Calculated properties

When the etch step (*N)2(*NH)SiCl + HF(g) → (*N)(*NH)SiClF + *NH (HF breaking the Si-N back bond (to *N)) on β-Si<sub>3</sub>N<sub>4</sub>(0001) at surface densities of 6.0 Cl nm⁻² and 6.0 NH nm⁻² (1.50 nm² cell) is calculated with transition-state theory on r2SCAN+rVV10 (remark: this method missed its lab check on barriers; a higher saddle may lie on the way), the log10 of the rate of crossing the barrier in s⁻¹ (from the gas at 1 Torr, per free site, 25 °C) is -22.6, the log10 of the rate of crossing the barrier in s⁻¹ (from the gas at 1 Torr, per free site, 250 °C) is -12.0, the log10 of the rate of crossing the barrier in s⁻¹ (from the gas at 1 Torr, per free site, 600 °C) is -6.2, the log10 of the rate constant of crossing the barrier in s⁻¹ (from the adsorbed state, 25 °C) is -16.6 and the log10 of the rate constant of crossing the barrier in s⁻¹ (from the adsorbed state, 250 °C) is -5.0.

When a surface Ti atom (bonded to 6 O; 1.4 Å below the adsorbate-free surface's top heavy atom; one of 2 alike) beside intact adsorbed butanal on hydroxylated anatase TiO2(001), with 4.7 terminal OH per nm² (coverage 0.78 per nm²) is calculated with PBEsol ΔSCF on r2SCAN+rVV10 geometries (remark: the real surface's full reconstruction is left out; at best metastable, as a reacted form is lower; a bond of the surface opens; less sure for a transition metal in a compound), the core-level Ti 2p3/2 binding-energy shift (relative to the substrate's own line) is 0.11 eV.

We ran DD-PBE0 on Cl_O in amorphous In-Ga-Zn-O (In:Ga:Zn = 2:1:2) (at an O site originally bonded to Ga at 1.82 Å, In at 2.17 Å, In at 2.27 Å, In at 2.31 Å) (remark: a learned potential made the glass; not checked against measurements; one site in one model) and found that its reaction energy of filling the O vacancy (negative if favourable) (from ½Cl2, charge 0 when empty and +1 when filled, Fermi level at the conduction band minimum) is -1.17 eV and its reaction energy of filling the O vacancy (negative if favourable) (from ½Cl2, charge +2 when empty and +1 when filled, Fermi level at the conduction band minimum) is -1.89 eV.

When the reaction Si2Cl6* → 2 SiCl3* on Si-terminated PtSi(011) (axes b < a < c) precovered with 15.8 Si per nm² (1.58 nm² cell) is calculated with optB88-vdW//rev-vdW-DF2 (remark: the same calculation in rev-vdW-DF2 missed its lab check on clean surfaces' barriers; the search may have missed a lower arrangement of the layer; DFT didn't follow the whole path; the clean surface's value is doubtful; it binds differently on the clean surface), the energy of the transition state less that on the clean surface, both relative to the gas is 0.07 eV.

We ran r2SCAN+rVV10//rev-vdW-DF2 on dissociation of adsorbed Ir(hfac)(CO)<sub>2</sub> into adsorbed Ir(CF<sub>3</sub>C(O)CC(CF<sub>3</sub>)O)(CO)<sub>2</sub> and adsorbed H on Ir(211) carrying 7.7 preadsorbed O atoms per nm² (1.82 nm² cell, hfac: hexafluoroacetylacetonate) (remark: the same calculation in rev-vdW-DF2 missed its lab check on clean surfaces' barriers; the barrier may be far too high, as the path may not begin at the reactant's lowest pose; it binds differently on the clean surface) and found that its energy of the transition state less that on the clean surface, both relative to the gas is 3.92 eV.

When the wet-etch step in which HF in water breaks the Zr-O bond of the ZrO<sub>2</sub> cluster model Zr(OH)<sub>3</sub>-OZr(OH)<sub>3</sub> (1 further explicit water, etchant at 1 mol/L, a path on which the metal first binds the new group) is calculated with ωB97M-V/C-PCM//B3LYP-D4 (remark: this method missed its lab check; no saddle was found, so a constrained structure stands in for it; includes the metal's uptake of water; the metal may hold too few waters; forms with a further bridge, which can be much lower, were left out), the Gibbs energy of the third transition state relative to the separated reactants (Zr-O breaks, 25 °C) is -35.3 kJ/mol.

We ran r2SCAN ΔSCF on HSE06 geometries on a Si atom (bonded to 1 H at 1.48 Å, 1 O at 1.77 Å and 2 Si at 2.29 to 2.30 Å; bonded to the added H; 1.0 Å into the Si from the interface) at interstitial H (charge +1; 0.1 Å into the amorphous SiO2 from the interface) in a stack of SiO<sub>2</sub> on (110)-oriented Si (remark: atoms' shifts narrowly missed their lab check; one small model of the interface; the frozen core made Si's shifts 12% too large in test molecules) and found that its core-level Si 2p binding-energy shift (relative to the mean line inside the Si without the defect) is 1.64 eV.

We ran r2SCAN on HSE06 geometries on a substitutional Pt impurity at the Zr site in monoclinic zirconia (space group P2<sub>1</sub>/c) (charge +1, spin 1/2, about C1 symmetry, nucleus: O with 1 Pt at 1.96 Å and 2 Zr at 2.06 to 2.18 Å, 2.71 Å from the atom with the most spin) and found that its quadrupole coupling eQVzz/h of ¹⁷O is -7.46 MHz and its net spin on the atom (in its Voronoi cell) is 0.041 electrons.

We ran HSE06 on the complex formed by antisite C on the Si sublattice and a substitutional Al impurity at the Si site in 3C-silicon carbide (in its lowest form at each charge) (remark: not checked against measurements) and found that its transition level above valence band (+1/0) is 0.00 eV, its pressure coefficient of the transition level's height above the valence band (+1/0) is -22 meV/GPa and its pressure coefficient of the transition level's depth below the conduction band (+1/0) is 19 meV/GPa.

When the aqueous conversion of [Zr(C2H3O2)(OH)2(H2O)5]⁺ (dodecahedral, singlet, ligand bound by 1 carboxyl O) to [Zr(C2H3O2)(OH)2(H2O)4]⁺ (dodecahedral, singlet, ligand bound by 2 carboxyl O) (balanced by liquid water; ligand, in any protonation state: acetate) is calculated with r2SCAN-D4/SMD//B3LYP-D4 with no outer waters (remark: not checked against measurements), the standard Gibbs energy change at 25 °C is -13.3 kJ/mol.

We ran optB88-vdW on rev-vdW-DF2 geometries on an ordered monolayer of the phosphonic acid C4H11O3P (R-PO(OH)2 → RPO3* + H2, R = butyl) on unfunctionalized NiAl(110) (4.33 molecules per nm², 1 per cell) (remark: this kind of calculation missed its lab check; such changes were mostly too negative; noisy by about 0.05 eV) and found that its change in work function on coating is -2.02 eV.

We ran r2SCAN on interstitially incorporated Co in amorphous TiSi<sub>2</sub>O<sub>6</sub> (charge -1, Fermi level at mid-gap, mean over cells' lowest sites) (remark: not checked against measurements; a learned potential made the glass; charge or spin leaves the guest in some cells; an electronic state is unsure) and found that its solution energy (against bulk Co) is 3.64 eV and its solution energy (against a free Co atom) is -0.98 eV.

When a Ga atom (bonded to 4 O; 2.30 Å from the defect) at interstitial H (charge +1; as a hydroxyl; nearest metals Ga at 2.3 Å, Zn at 2.4 Å, Zn at 2.5 Å, Ga at 2.7 Å and Ga at 2.8 Å) in amorphous Ga-Zn oxide (Ga:Zn = 1:1) is calculated with HSE06 on r2SCAN geometries (remark: such values missed their lab check; a learned potential made the glass; the sign means little, as η is near 1), the quadrupole coupling C_Q of ⁷¹Ga is 13.6 MHz.

We ran r2SCAN molecular dynamics on one impact of a neutral 50 eV Ar atom on bare (100)-oriented TiN surface (incident along the normal, aimed at a point 0.1 Å from the highest atom, which is N, on a line that passes 0.10 Å from N at the top and 0.10 Å from Ti 2.2 Å below the top, slab at 0 K) (remark: one trajectory, not a mean) and found that its greatest depth of the Ar (below the host's highest atom, negative above it) is 0.08 Å, its closest approach of the projectile to any N atom is 1.28 Å, its closest approach of the projectile to any Ti atom is 2.06 Å, its greatest recoil energy of any of the slab's Ti atoms is 16.21 eV and its greatest recoil energy of any of the slab's N atoms is 10.73 eV.

We ran harmonic transition-state theory on rev-vdW-DF2 on the reaction CH3N* → CH3* + N* on Al/Cu-terminated η2-CuAl(001) (axes b < c < a) (remark: this method missed its lab check on barriers) and found that its log10 of the forward rate constant in s⁻¹ (200 °C) is -5.4, its log10 of the forward rate constant in s⁻¹ (300 °C) is -2.0, its log10 of the forward rate constant in s⁻¹ (400 °C) is 0.4 and its log10 of the backward rate constant in s⁻¹ (300 °C, per site at unit coverages) is -4.7.

We ran r2SCAN+rVV10 on the reaction H* + H* → H2(g) (recombinative desorption) at two bonded surface atoms (Ga-H and P-H) on otherwise clean GaP(110) surface (1.25 nm² cell) (remark: its k-points omit Γ, so the gap may be too wide) and found that its highest occupied level of the slab (before the step, relative to vacuum) is -5.72 eV, its lowest unoccupied level of the slab (before the step, relative to vacuum) is -3.80 eV and its highest occupied level of the slab (after the step, with any gaseous product gone, relative to vacuum) is -5.80 eV.

When the elementary step SiH<sub>2</sub>Cl<sub>2</sub>* → SiHCl<sub>2</sub>* + H* on the Si-terminated (10-12) surface of NbSi<sub>2</sub> at a preadsorbed Si coverage of 13.7 nm⁻² (1.53 nm² cell) is calculated with RPBE//rev-vdW-DF2 (remark: the surface itself rearranges; the layer has a lower arrangement that the search missed), the reverse activation barrier from the separately adsorbed products is 1.76 eV.

We ran TASK on N_O near the Al<sub>2</sub>O<sub>3</sub>/GaN(0001) interface (1.1 Å into the amorphous Al2O3 from interface 1, the Ga face, (0001), of GaN against Al2O3, at a site bonded to 2 Al + 1 Ga) (remark: one site in one model; a metastable level in HSE06; the glass itself may hold the carrier; includes a wider rearrangement of the stack; its depth differs with its charge; the same calculation in HSE06 missed its lab check) and found that its transition level above valence band of GaN (+2/+1) is 0.16 eV.

We ran HSE06 (partly with r2SCAN force constants) + T-matrix on a Zn interstitial in aluminum nitride (charge +2) (remark: not checked against measurements; the defect's scattering is probably a little low; a charged defect's resonance can depend on the cell's size) and found that its lowest resonant phonon-scattering frequency (sharp or broad, from the scattering phase shifts) is 3.0 THz.

When a substitutional I impurity at the Se site in monoclinic arsenic triselenide (space group C2/m) (on the 4i site with 3 As neighbours at a mean 2.58 Å) is calculated with DD-RSH-CAM (remark: this method missed its lab check), the transition level above valence band (+1/-1) is 0.73 eV and the transition level below conduction band (+1/-1) is 0.21 eV.

When Sn on Si's site next to interstitial Cu in alpha-quartz SiO2 (space group P3221) (charge +2, spin 1/2, about C1 symmetry, nucleus: O with 2 Si at 1.62 to 1.65 Å, 2.58 Å from the atom with the most spin) is calculated with r2SCAN on HSE06 geometries, the quadrupole coupling eQVzz/h of ¹⁷O is -4.61 MHz and the net spin on the atom (in its Voronoi cell) is 0.015 electrons.

We ran PBEsol on r2SCAN geometries on a recoiling Ga atom in GaN (space group P63mc) (wurtzite structure, bonded to 4 N, 192-atom cell at 0 K, kicked about 3° off [0001], 3° from pointing at a bonded neighbour, on a line that passes 0.1 Å from the N atom 1.9 Å ahead, one trajectory after a recoil of 42.8 eV) (remark: not checked against measurements) and found that its potential energy over the perfect crystal's (at the trajectory's highest frame) is 30.86 eV.

We ran r2SCAN on a Zn atom (bonded to 4 O and 1 H; to 4 O without the defect; 1.83 Å from the defect) at an O vacancy holding one H (charge -1; as H on metal; the missing O was bonded to 1 In, 1 Ga and 1 Zn; nearest metals Zn at 1.9 Å, Ga at 1.9 Å, In at 2.2 Å, Ga at 3.2 Å and In at 3.7 Å) in amorphous In-Ga-Zn-O (In:Ga:Zn = 3:2:1) (remark: not checked against measurements; a learned potential made the glass; metals trap two of the electrons, and in HSE06 such forms are almost never as stable as charge +1; without the cell's charged background, about 0.2 eV higher per unit of positive charge; with the core hole its sign may differ) and found that its initial-state Zn 1s binding-energy shift (relative to its element's mean in the defect-free film) is 0.57 eV and its initial-state Zn 1s binding-energy shift (relative to the same atom without the defect) is 0.25 eV.

When a W atom (in Cl3W; bonded to 3 Cl, and to 4 Si of the surface) of reacted WCl5 (split into Cl3W (on Si) and 2 × Cl (on Si)) on bare Si(100), with buckled dimers (p(2×2)) (coverage 0.85 per nm²) is calculated with r2SCAN ΔSCF on r2SCAN+rVV10 geometries (remark: not checked against measurements; other products may be lower; less sure, as electrons probably drifted into a level that the hole pulls down; about the mean of a spin-split line; less sure for a transition metal in a compound), the core-level W 4f7/2 binding-energy shift (relative to W bonded to 6 F in gaseous WF6) is -8.33 eV and the final-state (screening) part of the W 4f7/2 shift (relative to W bonded to 6 F in gaseous WF6) is -3.77 eV.